Computed values

Compound	Case	Functional	Remark	Vertical charge transition level above the VBM of amorphous Si₃N₄ (charge 0 → -1) [eV]	E(q = -1, geometry of q = 0) − E(q = -1, relaxed geometry) [eV]	Vertical charge transition level above the VBM of amorphous Si₃N₄ (charge -1 → 0) [eV]	E(q = 0, geometry of q = -1) − E(q = 0, relaxed geometry) [eV]	Configuration coordinate displacement ΔQ for the 0/-1 transition [amu^½ Å]
an N dangling bond (backed by two Si) near the interface of SiO2 on Si3N4	6.0 Å into the amorphous Si3N4 from interface 2	HSE06 hybrid DFT	one site in one model; this method missed its lab check	2.37	1.00	0.44	0.92	1.7